DFT results

crystal; theory; remark; log10 of the forward rate constant in s⁻¹ (200 °C); log10 of the forward rate constant in s⁻¹ (300 °C); log10 of the forward rate constant in s⁻¹ (400 °C); log10 of the backward rate constant in s⁻¹ (300 °C, per site at unit coverages)
elementary step CHCCHCCCHCO* + * → CHCCHCCCH* + CO* on Ru(10-11); harmonic transition-state theory on rev-vdW-DF2; this method missed its lab check on barriers; 2.7; 4.6; 5.9; -0.2
CC(O)O* dissociation into CO2* and C* on Mo(110); harmonic transition-state theory on optB88-vdW//rev-vdW-DF2; the same calculation in rev-vdW-DF2 missed its lab check on barriers; 3.5; 5.4; 6.7; 0.6